At the r2SCAN level, Al6PAs2Sb3 in P3m1 (-1.5% biaxial strain in the (0001) plane) (remark: without LO-TO splitting) shows a top zone-centre optical mode of 430 cm⁻¹.

At the HSE06 level, monoclinic FrRbSSe3 in Cm (remark: doubtful: it includes the strain energy of another functional's geometry) shows an energy of mixing ΔE_mix (reference states: FrRbSe4 and FrRbS4, both in space group C2/m) of 11.51 meV atom⁻¹.